DFT results

Within DFT-LDA, the (100) facet of Al4 As4 Ga1 P1 [Imm2] (8.0 Å thick) (remark: doubtful: it includes the strain energy of another functional's geometry) is found to have a surface energy of 0.94 J/m^2.
A neutral missing germanium atom in ordered RuGe₀.₅Sn₀.₅ [P4/mmm] (32-site supercell, all Δμ = 0 relative to the elemental phases) was studied in GGA-PBEsol, where its defect formation energy equals 1.90 eV.
The (11-20) facet of Fe5 Si1 [P-3m1] (7.9 Å thick) was studied in HSE, where its density of states within about 0.2 eV of the Fermi energy equals 0.282 states/eV per atom, its spin polarization near the Fermi level equals -18.52 % and its maximum atom-resolved spin moment equals 3.061 μB.
A sheet of MgSnGe2O6 [R3] (2 layers) was studied in vdW-DF2 (remark: doubtful: this method may have relaxed the cell to another structure than the given one), where its cleaving energy equals 0.30 J/m^2.
A neutral Ga-on-Pd antisite in MgPd2Ga [P4/mmm] (32-atom cell) was studied in vdW-DF-C09, where its density of states within about 0.4 eV of the Fermi energy equals 0.362 states/eV per atom.
The (100) facet of Nb3 Ni5 Sb5 [C2] (9.2 Å thick) was studied in SevenNet-l3i5 (machine-learned potential), where its surface energy equals 1.14 J/m^2.
The (10-10) surface of ZnRhF6 [R-3] (5.8 Å film) was studied in GGA-PBEsol, where its valence band maximum below the vacuum level equals 7.92 eV.
A magnesium atom occupying a vanadium lattice site in O6 V2 Zn1 [C2] (1-in-8 replacement) was studied in HSE, where its calculated energy separation between the highest filled and lowest empty states equals 1.452 eV, its total spin moment per cell equals 3 μB and its maximum atom-resolved spin moment equals 1.041 μB.
Within MACE-MPA-0 (machine-learned potential), Al3 Pt1 Sn2 Sr3 [P-62m] is found to have an elastic tensor component C44 of 43.08 GPa, a maximum zone-centre vibrational frequency of the computational cell of 266.1 cm-1, a ν_VRH of 0.277, an isotropic aggregate V_P of 3.954 km s⁻¹, a polycrystalline transverse sound velocity of 2.196 km s⁻¹ and a θ_D from elastic constants of 246.7 K.
A lithium atom occupying a copper lattice site in Ag3 Cu2 [I4/mmm] (1-in-10 replacement) was studied in HSE (remark: doubtful: it includes the strain energy of another functional's geometry), where its ΔE_sub equals -0.40 eV.
A strontium atom occupying a hafnium lattice site in cotunnite HfO₂ [Pnma] (1-in-16 replacement) was studied in MACE-MPA-0 (machine-learned potential), where its ΔE_sub equals 6.54 eV.
Within r²SCAN, the (010) facet of Pd3 Pt4 [Immm] (3.9 Å thick) is found to have an average nearest-neighbor distance of 2.632 angstrom, a z_max − z_min of the slab's atomic positions of 2.197 angstrom and a shortest nearest-neighbor distance of 2.571 angstrom.
As1 Ba2 Bi1 H2 Mg2 [P2₁/m] was studied in MS-PBEl, where its harmonic average of the effective mass of holes over crystal directions equals 0.448 m0.
Within r2SCAN+D3(BJ), a neutral missing zinc atom (5-fold site) in Ca1 Cu2 Zn2 [I4/mmm] (30-site supercell, all Δμ = 0 relative to the elemental phases) is found to have a defect formation energy of 0.88 eV.
Within r²SCAN, a silicon atom occupying an antimony lattice site in Sb2 Ti1 V5 [P-4m2] (1-in-8 replacement) is found to have a density of states within about 0.4 eV of the Fermi energy of 1.024 states/eV per atom.
Experimentally, MgBi2O6 (P42/mnm) has an optical gap of 1.61 eV (diffuse reflectance). trirutile-type MgBi₂O₆ was studied in sX-LDA, where its calculated largest energy gap near the Fermi level equals 0.948 eV and its calculated energy separation between the highest filled and lowest empty states equals 0.948 eV.
Within r²SCAN, the (100) surface of EuCuOSe [P4/nmm] (3.9 Å film) is found to have a calculated band gap of 0.00 eV.
Within DFT-LDA, a neutral missing arsenic atom (site 5 of 5) in As5 Ga2 In4 P1 [Pmm2] (24-atom supercell) (remark: doubtful) is found to have a total spin moment per cell of 0.000 μB and a maximum atom-resolved spin moment of 0.000 μB.
Within r2SCAN+D3(BJ)-ATM, the (110) facet of Ge2 Ru1 W1 [Fm-3m] (6.5 Å thick) is found to have a work function Φ of 4.57 eV.
Neutral interstitial lanthanum in Al1 Cr1 La3 S7 [P6₃] (24-site supercell, all Δμ = 0 relative to the elemental phases) was studied in WC (remark: doubtful: it includes the strain energy of another functional's geometry), where its defect formation energy equals 1.35 eV.
In substituting for Ta in double perovskite Sr2AlTaO6 [Fm-3m] (1 in 4) was studied in r²SCAN, where its maximum atom-resolved spin moment equals 0.144 μB.
Sn substituting for Ir in IrAl3 [P63/mmc] (25% Sn) was studied in DFT-LDA, where its density of states within about 0.4 eV of the Fermi energy equals 0.226 states/eV per atom.
The (001) surface of CaNiSi2 [Cmcm] (7.8 Å film) was studied in GGA-PBEsol, where its density of states within about 0.2 eV of the Fermi energy equals 0.514 states/eV per atom.
Within HSE12, the (110) facet of Ni1 Rh5 [P4/mmm] (3.8 Å thick) is found to have a work function Φ of 5.13 eV.
An antimony atom occupying a silicon lattice site (site 5 of 5) in Mo4 Si10 V1 [I4/mmm] (with 10% antimony) was studied in GGA-PBEsol, where its density of states within about 0.4 eV of the Fermi energy equals 0.206 states/eV per atom.
Within PET-OMAD-S (machine-learned potential), the (11-20) surface of Ti4GaGeN2 [P-6m2] (6.0 Å film) is found to have a surface energy of 2.19 J/m^2.
Within HSE, a (100) film of PtB (about 8 Å thick, with Ni for the outermost Pt) is found to have a calculated band gap of 0.00 eV.
A cobalt atom occupying a manganese lattice site in Cu2 Ga1 Mn1 [Fm-3m] (1-in-8 replacement) was studied in r²SCAN, where its density of states within about 0.4 eV of the Fermi energy equals 0.302 states/eV per atom, its spin polarization near the Fermi level equals -6.45 %, its total spin moment per cell equals 29.67 μB and its maximum atom-resolved spin moment equals 3.946 μB.
Within GGA-PBEsol, the (110) facet of Pt5 Ti1 V4 [P4/mmm] (5.7 Å thick) is found to have a surface energy of 2.81 J/m^2.
Ag5 Pt3 [P4/mmm] was studied in BLYP (remark: doubtful: it includes the strain energy of another functional's geometry), where its formation energy equals 0.07 eV/atom.
A neutral missing carbon atom (next to 3 Mo and 3 Zr) in C4 Mo1 Ti2 Zr1 [R3m] (32-site supercell, all Δμ = 0 relative to the elemental phases) was studied in GGA-PBEsol, where its defect formation energy equals 0.00 eV.
The (110) facet of Hf5 Mn1 Rh4 [P4/mmm] (6.8 Å thick) was studied in GGA-PBEsol, where its surface energy equals 1.98 J/m^2.